Calculated properties

r2SCAN on r2SCAN+rVV10 geometries run on bare monoclinic HfO2(-111), Ge atom (in Cl3Ge; bonded to 3 Cl, and to O of the surface) of reacted GeCl4 (split into Cl3Ge (on Hf and O) and Cl (on Hf)), coverage 0.76 per nm² (remark: other products may be lower; less sure, as electrons probably drifted into a level that the hole pulls down) finished: final-state Bader charge of Ge, including the core-hole charge = 2.13 e, increase in the adsorbate's Bader electron population with the core hole (an overestimate of the charge transfer) = 0.31
DFT-r2SCAN run on Ge substituting for Ni in amorphous Ni55W45, mean across local environments, one per site (remark: a learned potential made the glass) finished: Bader charge of Ge = -0.27 e, V_Bader(Ge) = 13.5 Å^3, magnetic moment of the germanium atom, m(Ge) = 0 μ_B, nearest-neighbor distance of Ge = 2.32 Å
DFT-r2SCAN run on 4H-SiC (space group P63mc, hexagonal), B–Ge complex (BSi–GeSi), 4H polytype, charge -1, on the Si site with 4 C at 1.89 to 1.90 Å, atom: Ge with 4 C at 1.96 to 1.98 Å, part of the defect finished: net Bader charge on Ge in the ground state = 1.47 e
DFT-r2SCAN run on argutite (GeO2), Pd-for-Ge substitution (PdGe), charge 0, atom: Ge with 6 O at 1.86 to 1.92 Å, 2.9 Å from the defect finished: net Bader charge on Ge in the ground state = 2.59 e, defect-induced change in the Bader charge on germanium = 0.01 e
r2SCAN (VASP) run on AlN (aluminum nitride) (space group F-43m, cubic), N-site Ge at the (111) ISF, charge state -1 finished: Q_Bader(Ge), site nearest the fault plane = -2.7 e, minimum Ge–Al separation for the site nearest the fault plane = 2.192 Å, distance of the Ge atom from its nominal position when occupying the site nearest the fault plane = 0.01 Å, Q_Bader(Ge), far from the fault = -2.6 e, d_min(Ge–Al) far from the fault = 2.193 Å, off-site shift Δr(Ge) at a site remote from the fault = 0.01 Å